When Al4 Ir6 Ta1 V1 [No. 139] (uniaxial [001] strain of +2.4%) is calculated with vdW-DF-C09, the density of states within about 0.4 eV of the Fermi level is 0.394 states/eV per atom, the energy relative to the unstrained cell is 6.195 meV/atom and the uniaxial stress, positive in tension is 6.099 GPa. We ran DFT (PBEsol) on Ag1 As1 Cl6 Cs1 [No. 5] (remark: without LO-TO splitting) and found that its highest zone-center phonon is 286 cm⁻¹. We ran AM05 on Mo1 Pt2 [No. 71] (uniaxial [010] strain of -3%) and found that its density of states within about 0.2 eV of the Fermi level is 0.593 states/eV per atom, its mean Fermi velocity is 5.272 10⁵ m/s, its energy relative to the unstrained cell is 12.00 meV/atom and its uniaxial stress, positive in tension is -8.405 GPa. When Ba1 Cl1 F5 Si1 [No. 107] is calculated with DFT (PBEsol), the electron effective mass is 0.55 electron masses.